DFT results

Formula & Theory & Distance to the nearest Cu atom (at the easiest hop's saddle) [Å] & Height above the clean surface's outermost atom (at the easiest hop's saddle) [Å] & Bader charge (at the easiest hop's saddle) [e] & Magnitude of its Hirshfeld spin moment (at the easiest hop's saddle) [μB] \\
\hline
isolated Mo adatom on Cu(100) under 3% biaxial tensile strain & r2SCAN+rVV10 & 2.49 & 1.96 & 0.35 & 4.34 \\